OH-terminated amorphous SiO2 (4.1 OH nm⁻²), tetrakis(tert-butoxo)hafnium adsorbed on a full inhibitor layer of bis(dimethylamino)dimethylsilane (bound by SiMe2(NMe2)2 + H* → SiC4H12N* + C2H7N; 2.1 per nm²), 1.45 nm² cell by transition-state theory on HSE06-D3(BJ)//r2SCAN+rVV10 (remark: not checked against measurements; crowded by its periodic images; one patch of a glass that a learned potential made; the slab has a lower form; with estimated vibrations) => Arrhenius activation energy of molecular desorption (250 °C) 0.88 eV, log10 of the rate constant of molecular desorption in s⁻¹ (150 °C) 10.3, log10 of the rate constant of molecular desorption in s⁻¹ (250 °C) 12.3
bare molybdenum(110), MoCl5 adsorbed on a full inhibitor layer of 1-hexyne (bound by BuCCH → C6H9* + ½ H2; 5.9 per nm²), 1.54 nm² cell by transition-state theory on rev-vdW-DF2//r2SCAN+rVV10 (remark: not checked against measurements; the adsorbed precursor is ionized, so this holds only at about one per cell; with estimated vibrations) => Arrhenius activation energy of molecular desorption (400 °C) 0.77 eV, log10 of the rate constant of molecular desorption in s⁻¹ (250 °C) 9.4, log10 of the rate constant of molecular desorption in s⁻¹ (400 °C) 11.1, log10 of the rate constant of molecular desorption in s⁻¹ (550 °C) 12.1
OH-terminated amorphous Al2O3 (7.2 OH nm⁻²), HfCl4 adsorbed on a full inhibitor layer of ethanol (bound by EtOH + OH* → C2H5O* + H2O; 5.4 per nm²), less one molecule per cell,, 1.11 nm² cell by transition-state theory on ωB97M-V//r2SCAN+rVV10 (remark: not checked against measurements; one patch of a glass that a learned potential made; the slab has a lower form; with estimated vibrations) => Arrhenius activation energy of molecular desorption (250 °C) 1.66 eV, log10 of the rate constant of molecular desorption in s⁻¹ (150 °C) -2.1, log10 of the rate constant of molecular desorption in s⁻¹ (250 °C) 1.7, log10 of the rate constant of molecular desorption in s⁻¹ (350 °C) 4.3
bare tungsten(110), (cyclopentadienyl)trimethoxohafnium adsorbed on a full inhibitor layer of butanethiol (bound by BuSH → C4H9* + S* + ½ H2; 2.7 per nm²), less one molecule per cell,, 1.48 nm² cell by transition-state theory on rev-vdW-DF2//r2SCAN+rVV10 (remark: not checked against measurements; with estimated vibrations) => Arrhenius activation energy of molecular desorption (250 °C) 0.77 eV, log10 of the rate constant of molecular desorption in s⁻¹ (150 °C) 9.1, log10 of the rate constant of molecular desorption in s⁻¹ (250 °C) 10.9, log10 of the rate constant of molecular desorption in s⁻¹ (350 °C) 12.1
bare ruthenium(0001), tetrakis(ethylmethylamido)hafnium adsorbed on a full inhibitor layer of butanal (bound by butanal → C4H7O* + ½ H2; 3.8 per nm²), less one molecule per cell,, 1.57 nm² cell by transition-state theory on r2SCAN+rVV10 (remark: not checked against measurements; with estimated vibrations) => Arrhenius activation energy of molecular desorption (250 °C) 1.10 eV, log10 of the prefactor of molecular desorption in s⁻¹ (250 °C) 20.4, log10 of the rate constant of molecular desorption in s⁻¹ (150 °C) 7.4, log10 of the rate constant of molecular desorption in s⁻¹ (250 °C) 9.9, log10 of the rate constant of molecular desorption in s⁻¹ (350 °C) 11.6
OH-terminated amorphous HfO2 (6.7 OH nm⁻²), bis(ethylcyclopentadienyl)ruthenium adsorbed on a full inhibitor layer of acetic acid (bound by AcOH + OH* → C2H3O2* + H2O; 6.7 per nm²), less one molecule per cell,, 1.19 nm² cell by transition-state theory on HSE06-D3(BJ)//r2SCAN+rVV10 (remark: not checked against measurements; one patch of a glass that a learned potential made; with estimated vibrations) => Arrhenius activation energy of molecular desorption (250 °C) 0.59 eV, log10 of the rate constant of molecular desorption in s⁻¹ (150 °C) 11.2, log10 of the rate constant of molecular desorption in s⁻¹ (250 °C) 12.5
a-Si3N4 with 4.3 NH2/nm² and 4.3 NH/nm², Mo(CO)6 adsorbed on a full inhibitor layer of benzenethiol (bound by PhSH + NH2* → C6H5S* + NH3; 3.4 per nm²), less one molecule per cell,, 1.16 nm² cell by transition-state theory on optB88-vdW//r2SCAN+rVV10 (remark: not checked against measurements; one patch of a glass that a learned potential made; the slab has a lower form; with estimated vibrations) => Arrhenius activation energy of molecular desorption (250 °C) 0.56 eV, log10 of the rate constant of molecular desorption in s⁻¹ (150 °C) 9.7, log10 of the rate constant of molecular desorption in s⁻¹ (250 °C) 11.0, log10 of the rate constant of molecular desorption in s⁻¹ (350 °C) 11.9
W native oxide, modeled as a-WO3 with 4.1 OH/nm², MoO2Cl2 adsorbed on a full inhibitor layer of ethanol (bound by EtOH + OH* → C2H5O* + H2O; 3.4 per nm²), less one molecule per cell,, 1.46 nm² cell by transition-state theory on HSE06-D3(BJ)//r2SCAN+rVV10 (remark: not checked against measurements; one patch of a glass that a learned potential made; with estimated vibrations) => Arrhenius activation energy of molecular desorption (400 °C) 0.82 eV, log10 of the rate constant of molecular desorption in s⁻¹ (250 °C) 10.0, log10 of the rate constant of molecular desorption in s⁻¹ (400 °C) 11.7, log10 of the rate constant of molecular desorption in s⁻¹ (550 °C) 12.8
bare Cu(111), HfCl4 adsorbed on a full inhibitor layer of diethyl sulfide (bound by Et2S → C4H9S* + ½ H2; 2.7 per nm²), less one molecule per cell,, 1.48 nm² cell by transition-state theory on r2SCAN+rVV10 (remark: not checked against measurements; with estimated vibrations) => Arrhenius activation energy of molecular desorption (250 °C) 1.52 eV, log10 of the prefactor of molecular desorption in s⁻¹ (250 °C) 16.8, log10 of the rate constant of molecular desorption in s⁻¹ (150 °C) -1.3, log10 of the rate constant of molecular desorption in s⁻¹ (250 °C) 2.2, log10 of the rate constant of molecular desorption in s⁻¹ (350 °C) 4.5
bare TiN(100) surface, MoOCl4 adsorbed on a full inhibitor layer of bis(dimethylamino)dimethylsilane (bound by SiMe2(NMe2)2 → SiC4H12N* + C2H6N*; 1.1 per nm²), 1.78 nm² cell by transition-state theory on rev-vdW-DF2//r2SCAN+rVV10 (remark: not checked against measurements; with estimated vibrations) => Arrhenius activation energy of molecular desorption (400 °C) 4.64 eV, log10 of the rate constant of molecular desorption in s⁻¹ (250 °C) -25.9, log10 of the rate constant of molecular desorption in s⁻¹ (400 °C) -15.9, log10 of the rate constant of molecular desorption in s⁻¹ (550 °C) -9.5
p(2×2) asymmetric-dimer structure of clean Si0.5Ge0.5(100), SiH4 adsorbed, 1.22 nm² cell by transition-state theory on HSE06-D3(BJ)//r2SCAN+rVV10 (remark: not checked against measurements; one random arrangement of the alloy) => Arrhenius activation energy of molecular desorption (250 °C) 0.47 eV, log10 of the rate constant of molecular desorption in s⁻¹ (150 °C) 9.1, log10 of the rate constant of molecular desorption in s⁻¹ (250 °C) 10.2, log10 of the rate constant of molecular desorption in s⁻¹ (350 °C) 11.0, log10 of the rate constant of molecular desorption in s⁻¹ (450 °C) 11.5
hydroxylated ZrO2(-111) in the monoclinic phase, with 4.5 bridging OH/nm², bis(ethylcyclopentadienyl)ruthenium adsorbed on a full inhibitor layer of (dimethylamino)trimethylsilane (bound by SiMe3(NMe2) + H* → SiC3H9* + C2H7N; 3.0 per nm²), less one molecule per cell,, 1.33 nm² cell by transition-state theory on HSE06-D3(BJ)//r2SCAN+rVV10 (remark: not checked against measurements; with estimated vibrations) => Arrhenius activation energy of molecular desorption (250 °C) 1.06 eV, log10 of the rate constant of molecular desorption in s⁻¹ (150 °C) 5.6, log10 of the rate constant of molecular desorption in s⁻¹ (250 °C) 8.0, log10 of the rate constant of molecular desorption in s⁻¹ (350 °C) 9.6